Formula & Symmetry & Case & Method & Moment within spheres of topmost atoms (Co) [μB] \\
\hline
(011)-oriented triclinic C$_8$H$_7$CoN$_3$O$_2$S$_2$ surface & P-1, triclinic & S termination above C & r²SCAN+rVV10 & 2.39 \\